First-principles data

Task: estimate the HSE06 result for trigonal Ba3O2P2Se6 (space group #164) (ε_biax = +0.75% in the (0001) plane).
Answer: theoretical band gap 1.98 eV

Task: estimate the PBEsol result for Cd2SnSiP4 (space group I-4) (remark: without LO-TO splitting).
Answer: highest zone-center phonon frequency 453 cm-1

Task: estimate the r2SCAN result for monoclinic GeSi4Sn3 (space group #8) (-1% strain applied along the [100] axis).
Answer: lattice constant a 8.260 Å, lattice constant b 8.284 Å, lattice constant c 5.943 Å, density 4.419 g/cm³, mean distance to the nearest neighbour 2.481 Å and shortest distance from Sn to its first shell of neighbours 2.569 Å

Task: estimate the PBEsol result for cubic indium germanate (space group #227) (remark: without LO-TO splitting).
Answer: highest zone-center phonon frequency 785 cm-1

Task: estimate the r2SCAN result for Cd3Zn3S2Se4 (space group P3m1) (remark: without LO-TO splitting).
Answer: highest zone-center phonon frequency 303 cm-1

Task: estimate the r2SCAN result for orthorhombic AlGa4In2P7 (space group #44).
Answer: lattice constant a 3.940 Å, lattice constant b 3.942 Å, lattice constant c 39.26 Å, density 4.098 g/cm³, mean distance to the nearest neighbour 2.407 Å and shortest distance from Ga to its first shell of neighbours 2.374 Å

Task: estimate the DD-RSH-CAM result for La2CF2 (space group P-3m1).
Answer: theoretical band gap 1.79 eV

Q: What does PBEsol give for InCdF3 (space group Pm-3m)?
A: The volume is 17.0 Å³/atom.

Q: What does RPA@r2SCAN give for NaBeP (space group P63/mmc)?
A: The formation energy is -0.62 eV/atom.

Task: estimate the rSCAN result for BeCdHgTe3 (space group Cm).
Answer: volume 30.6 Å³/atom

Q: What does PET-OMat-S (machine-learned potential) give for monoclinic Cd3Ge2Si2Sr2Zn (space group #5)?
A: The formation energy is -0.27 eV/atom.

Q: What does SevenNet-0 (machine-learned potential) give for rhombohedral C2GeSi11 (space group #160) (-0.8% strain applied along the [0001] axis)?
A: The lowest optical phonon at the zone centre (negative if imaginary) is 52.58 cm⁻¹.